Computed values

Hf₂ZrGaN in #63 by r2SCAN+rVV10 => rigidity modulus 107 GPa, tensile modulus 264 GPa
AgZnInTe₃ in #21 by r2SCAN+rVV10 => rigidity modulus 16 GPa, tensile modulus 44 GPa
MgGaGeN3 in Cc by DFT (r2SCAN) => rigidity modulus 98 GPa, tensile modulus 247 GPa
Sc₄AgS₂ in #63 by DFT (r2SCAN) => rigidity modulus 47 GPa, tensile modulus 119 GPa